Computed values

[LDA on r²SCAN+rVV10 geometries] shorted FeCAP made of (001)-oriented Pca21 Hf0.5Zr0.5O2 and W(110) electrodes, 8 cation planes thick, ordered alloy, bcc W strained to fit the film, abrupt single-domain model, polarization counted from cubic fluorite, with 1/6 O added for each outermost cation at its top interface, at the top electrode (remark: the same calculation in r2SCAN+rVV10 missed its lab check; includes any change in the interface's bonding): n-type SBH difference between polarization states (away from minus toward the electrode) = -0.42 eV
[r²SCAN+rVV10] shorted FeCAP made of (001)-oriented Pca21 HfO2 and (111)-oriented, titanium-terminated TiN electrodes, tFE = 10 cation layers, B1-TiN strained to the FE lattice, abrupt monodomain model, P vs. cubic fluorite (remark: this method missed its lab check; includes any change in the interface's bonding): n-type SBH difference between polarization states (away from minus toward the electrode) = -0.07 eV, effective screening length of the electrodes = -0.006 Å
[LDA on r²SCAN+rVV10 geometries] Pd(001) top electrode / P4mm PbTiO3(001) / SrO-terminated SrRuO3(001) bottom electrode stack under short-circuit conditions, 17 cation planes thick, ending in TiO2, cubic perovskite SrRuO3 and fcc Pd strained to fit the film, abrupt single-domain model, at the top electrode (remark: the same calculation in r2SCAN+rVV10 missed its lab check; sensitive to spin; a band edge is near the Fermi level in r2SCAN+rVV10, so carriers may spill into the film; carriers spilled into the film in r2SCAN+rVV10, so barriers and fields reflect a pinned band edge, not the interface; includes any change in the interface's bonding): n-type SBH difference between polarization states (away from minus toward the electrode) = 0.83 eV
[PBEsol on r²SCAN+rVV10 geometries] a shorted capacitor of polar (Pca21) ZrO2 (001) on Ti-ended TiN(111) and under Mo(110), 8 cation planes thick, rock-salt TiN and bcc Mo strained to fit the film, abrupt single-domain model, polarization counted from cubic fluorite, at the bottom electrode (remark: the same calculation in r2SCAN+rVV10 missed its lab check; a band edge is near the Fermi level in r2SCAN+rVV10, so carriers may spill into the film; electrons in the film probably pin an interface's barrier; includes any change in the interface's bonding): n-type SBH difference between polarization states (away from minus toward the electrode) = 0.52 eV
[PBEsol on r²SCAN+rVV10 geometries] shorted FeCAP made of (001)-oriented Pca21 Hf0.5Zr0.5O2 and Mo(110) electrodes, single-domain ordered alloy film of 8 cation planes at a biaxial strain of +1%, atomically sharp contacts to bcc molybdenum strained to match it, polarization with respect to the cubic fluorite phase (remark: the same calculation in r2SCAN+rVV10 missed its lab check; includes any change in the interface's bonding): n-type SBH difference between polarization states (away from minus toward the electrode) = 0.17 eV
[PBEsol with a finer k-mesh on r²SCAN+rVV10 geometries] shorted FeCAP made of (001)-oriented Pca21 Hf0.5Zr0.5O2 and (111)-oriented, titanium-terminated TiN electrodes, 8 cation planes thick, ordered alloy, rock-salt TiN strained to fit the film, abrupt single-domain model, polarization counted from cubic fluorite, with 1/6 O added for each outermost cation at its top interface, at the bottom electrode (remark: the same calculation in r2SCAN+rVV10 missed its lab check; sensitive to spin; includes any change in the interface's bonding): n-type SBH difference between polarization states (away from minus toward the electrode) = 0.46 eV
[RPBE on r²SCAN+rVV10 geometries] a shorted capacitor of polar (Pca21) ZrO2 (111) between Ru(0001) electrodes, 6 cation planes thick, hcp Ru strained to fit the film, abrupt single-domain model, polarization counted from cubic fluorite, with 1/2 F added for each outermost cation at its top interface, at the top electrode (remark: the same calculation in r2SCAN+rVV10 missed its lab check; rough, as the potential in the film isn't linear; includes any change in the interface's bonding): n-type SBH difference between polarization states (away from minus toward the electrode) = -0.24 eV
[LDA on r²SCAN+rVV10 geometries] shorted FeCAP made of (001)-oriented Pca21 HfO2 and W(110) electrodes, 8 cation planes thick, bcc W strained to fit the film, abrupt single-domain model, polarization counted from cubic fluorite, with 1 O removed for each outermost cation at its top interface, at the top electrode (remark: the same calculation in r2SCAN+rVV10 missed its lab check; includes any change in the interface's bonding): n-type SBH difference between polarization states (away from minus toward the electrode) = 0.83 eV
[spin-polarized r²SCAN+rVV10 on geometries relaxed without spin] MoSi2(110)/wz-Al0.86Sc0.14N(0001)/MoSi2(110) stack in short circuit, 8 cation planes thick, ordered alloy with zigzag chains of the rarer cation, tetragonal MoSi2 strained to fit the film, abrupt single-domain model (remark: the same calculation in r2SCAN+rVV10 missed its lab check; the electrode is strained by up to 7.5%; an electrode reconstructed; includes any change in the interface's bonding): n-type SBH difference between polarization states (away from minus toward the electrode) = -0.20 eV
[r²SCAN+rVV10] w-Al0.67Sc0.33N(0001) capacitor (Mo(110) electrodes, shorted, V = 0), 8 cation planes thick, ordered alloy with zigzag chains of the rarer cation, bcc Mo strained to fit the film, single domain, with Ga in place of all the outermost cations at its top interface, at the bottom electrode (remark: this method missed its lab check; an interface reacted; includes any change in the interface's bonding): n-type SBH difference between polarization states (away from minus toward the electrode) = -0.55 eV, effective screening length of the electrodes = -0.021 Å
[LDA on r²SCAN+rVV10 geometries] a shorted capacitor of polar (Pca21) ZrO2 (001) between NiO2-ended LaNiO3(001) electrodes, 8 cation planes thick, cubic perovskite LaNiO3 strained to fit the film, abrupt single-domain model, polarization counted from cubic fluorite (remark: the same calculation in r2SCAN+rVV10 missed its lab check; the electrode is strained by up to 5.7%; an electrode reconstructed; sensitive to spin; carriers spilled into the film in r2SCAN+rVV10, so barriers and fields reflect a pinned band edge, not the interface; includes any change in the interface's bonding): n-type SBH difference between polarization states (away from minus toward the electrode) = -0.04 eV
[r²SCAN+rVV10] a shorted capacitor of polar (Pca21) Hf0.5Zr0.5O2 (001) between O-ended RuO2(100) electrodes, 8 cation planes thick, ordered alloy, rutile RuO2 strained to fit the film, abrupt single-domain model, polarization counted from cubic fluorite, with 1/2 O removed and 1/2 N added for each outermost cation at its top interface, at the top electrode (remark: this method missed its lab check; an electrode reconstructed; sensitive to spin; includes any change in the interface's bonding): n-type SBH difference between polarization states (away from minus toward the electrode) = 1.01 eV, effective screening length of the electrodes = 0.133 Å